GFN1-xTB (tight binding) predicts that TiO2 (Fd-3m, no. 227) has an energy relative to the P3121 structure of 9.80 meV/atom.